First-principles data

PBE0@PBE predicts that ZnCdSeTe (P3m1, no. 156) has a theoretical direct gap E_g,dir of 2.290 eV.